Calculated properties

[DFT-r2SCAN] amorphous InGaZnO4, O atom (bonded to 3 In and 1 Zn; 3.43 Å from the defect) at an O vacancy holding two H (charge +2; as one H on metal and a hydroxyl; the missing O was bonded to 1 In and 2 Ga; nearest metals Ga at 1.9 Å, Ga at 2.1 Å, In at 2.3 Å, Zn at 2.9 Å and Zn at 3.1 Å) (remark: such values missed their lab check; a learned potential made the glass; includes a lasting rearrangement of the glass): ¹⁷O quadrupole coupling C_Q (eQV_zz/h) = -2.68 MHz, asymmetry parameter η of the electric field gradient tensor = 0.48